{"compound": "Cs2NaAsF6", "space_group": "Fm-3m", "method": "vdW-DF3-opt1", "shear modulus (Hill average) [GPa]": 22.80, "Young's modulus (Hill average) [GPa]": 57.97, "elastic constant C11 [GPa]": 71.92, "elastic constant C12 [GPa]": 27.49, "elastic constant C44 [GPa]": 23.19}